DFT results

At the r²SCAN+rVV10 level, cubic NaIn5Se4S4 (space group No. 216) shows a ΔH_f of -0.74 eV/atom. At the r2SCAN level, Cs2ScInF6 (space group Fm-3m) shows a ΔH_f of -3.30 eV/atom. At the r2SCAN level, the (21-31) facet of rhombohedral Bi3Zn2Ta3O14 (space group No. 166) shows a specific surface energy of 0.78 J/m2. According to HSE06, hexagonal Tl2O (dithallium oxide) (space group No. 194) has a theoretical min. direct gap of 1.47 eV. According to HSEsol, Cs2PbO3 (space group Cmcm) has a ΔH_f of -1.21 eV/atom. According to r²SCAN+rVV10, Ni2Pd4AgAu3 (space group C2/m) has a modulus of elasticity in shear of 47 GPa and a Young modulus of 130 GPa. According to r2SCAN, a C interstitial defect (C_i) in rhombohedral KPt4 (space group No. 166) has a single-atom carbon binding energy in the host of -0.71 eV, a change in cell volume induced by one extra carbon atom of 21.7 Å³ and a change in the cell's net magnetic moment due to a single carbon interstitial of 0.00 μ_B. According to r2SCAN, the (001) facet of monoclinic Ru3Rh (space group No. 12) has a specific surface energy of 2.34 J/m2. At the r2SCAN level, the (101) surface of FeCoSi2 (space group P21) shows a specific surface energy of 2.23 J/m2. According to HSE06, rhombohedral ScAl(BO3)2 (space group No. 148) has a volume of 8.9 Å^3/atom. At the r2SCAN level, rhombohedral Ca2MgZnAs2Se (space group No. 160) shows a modulus of elasticity in shear of 40 GPa and a Young modulus of 97 GPa. According to r2SCAN, the (100) surface of Pt3Pb3Bi4 (space group P4/m) has a specific surface energy of 0.48 J/m2.